Simulation summary

We ran HSE06 on the (C_O–Mg_Si) defect complex in alpha-quartz SiO2 and found that its charge-state transition level (0/1-) referenced to the VBM is 5.14 eV, its charge-state transition level (0/1-) under the CBM is 2.64 eV, its charge-state transition level (1-/2-) referenced to the VBM is 5.60 eV and its charge-state transition level (1-/2-) under the CBM is 2.18 eV. We ran HSE06 on H_i in Ba3Al2F12 in Pnnm and found that its charge-state transition level (1+/1-) referenced to the VBM is 6.25 eV and its charge-state transition level (1+/1-) under the CBM is 2.97 eV. When Ho_Cd in chalcopyrite CdSnAs2 in I-42d is calculated with r²SCAN+rVV10 with HSE06 band edges (remark: 4f levels left out), the charge-state transition level (1+/0) referenced to the VBM is 0.27 eV and the charge-state transition level (1+/0) under the CBM is 0.00 eV. We ran r²SCAN+rVV10 with HSE06 band edges on H_i in GeP2 in Pbam (remark: further charges may be stable) and found that its charge-state transition level (1+/1-) referenced to the VBM is 1.18 eV and its charge-state transition level (1+/1-) under the CBM is 0.46 eV. When N_O in Y3IrO6 in R-3 (Wyckoff site 18f, x = 0.03, y = 0.2, z = 0.89) is calculated with HSE06 (remark: further charges may be stable), the charge-state transition level (0/1-) referenced to the VBM is 0.67 eV and the charge-state transition level (0/1-) under the CBM is 3.18 eV. When Cl_O in Bi2O2(SO4) in C2/c (Wyckoff site 8f, x = 0.25, y = 0.47, z = 0.62) is calculated with r²SCAN with HSE06 band edges, the charge-state transition level (1+/0) referenced to the VBM is 3.33 eV and the charge-state transition level (1+/0) under the CBM is 0.71 eV. We ran r²SCAN+rVV10 with HSE06 band edges on N on O's site in Hg2GeO4 in Fddd and found that its charge-state transition level (0/1-) referenced to the VBM is 1.72 eV and its charge-state transition level (0/1-) under the CBM is 0.56 eV. We ran r²SCAN with HSE06 band edges on H_i in Al2S3 in I41/amd and found that its charge-state transition level (1+/1-) referenced to the VBM is 2.08 eV and its charge-state transition level (1+/1-) under the CBM is 0.51 eV. We ran r²SCAN with HSE06 band edges on Al_Ge in scheelite ZrGeO4 (remark: further charges may be stable) and found that its charge-state transition level (0/1-) referenced to the VBM is 1.05 eV and its charge-state transition level (0/1-) under the CBM is 4.72 eV. When Li vacancy in LiGaSi2O6 in C2/c is calculated with r²SCAN with HSE06 band edges (remark: further charges may be stable; The perfect crystal gains by a distortion that a defect or a carrier set off in another calculation, so it is probably unstable at 0 K, and these numbers are for the undistorted form), the charge-state transition level (0/1-) referenced to the VBM is 1.73 eV and the charge-state transition level (0/1-) under the CBM is 4.78 eV. We ran HSE06 on N_Ga in ordered Ga0.25Al0.75N in P-43m and found that its charge-state transition level (2+/1+) referenced to the VBM is 1.35 eV, its charge-state transition level (2+/1+) under the CBM is 3.28 eV, its charge-state transition level (1+/0) referenced to the VBM is 2.11 eV, its charge-state transition level (1+/0) under the CBM is 2.52 eV, its charge-state transition level (0/1-) referenced to the VBM is 2.98 eV and its charge-state transition level (0/1-) under the CBM is 1.65 eV. We ran DD-RSH-CAM on Zr on Sc's site in Sr2ScGaS5 in Cmc21 (remark: further charges may be stable) and found that its charge-state transition level (1+/0) referenced to the VBM is 2.78 eV and its charge-state transition level (1+/0) under the CBM is 0.78 eV. When Sn_Bi in Bi(HSeO3)(SeO3) in Cc is calculated with r²SCAN+rVV10 with HSE06 band edges, the charge-state transition level (1+/1-) referenced to the VBM is 2.52 eV and the charge-state transition level (1+/1-) under the CBM is 2.36 eV. We ran HSE06 on a vanadium-for-lithium substitution in Li8N2Te in I41md (Wyck. 8b, frac. coords. 0 0.15 0.18) and found that its charge-state transition level (1+/0) referenced to the VBM is 2.78 eV, its charge-state transition level (1+/0) under the CBM is 0.61 eV, its charge-state transition level (0/1-) referenced to the VBM is 3.25 eV and its charge-state transition level (0/1-) under the CBM is 0.14 eV. We ran HSE06 on the (C_As–V_As) defect complex in cubic BAs (remark: C_As–v_As(0) can rearrange into a lower defect; C_As–v_As(-1) can rearrange into a lower defect) and found that its charge-state transition level (0/1-) referenced to the VBM is 1.17 eV and its charge-state transition level (0/1-) under the CBM is 0.65 eV. When V_N in 2H-AlN is calculated with r²SCAN with HSE06 band edges, the charge-state transition level (0/1-) referenced to the VBM is 4.96 eV, the charge-state transition level (0/1-) under the CBM is 0.64 eV, the charge-state transition level (1-/2-) referenced to the VBM is 5.43 eV and the charge-state transition level (1-/2-) under the CBM is 0.17 eV.